First-principles data

HSE06 ΔSCF on r2SCAN+rVV10 geometries gives a surface Zn atom (bonded to 4 O; 1.3 Å below the adsorbate-free surface's top heavy atom) beside intact adsorbed SiH4 on hydroxylated wurtzite ZnO(0001) with a bridging OH density of 5.6 × 10¹⁴ cm⁻² (coverage = 0.92/nm2) (remark: its lab check passed, but had no case like this; the slab has an unscreened polarization field; the slab's own field lowers the top's lines by roughly 0.2 eV against the substrate's; its calibration, in a metal, may not carry over; at best metastable, as a reacted form is lower; a bond of the surface opens) a core-level Zn 2p3/2 binding energy (from the vacuum level of the adsorbate-free surface, calibrated to one measured line) of 1024.52 eV.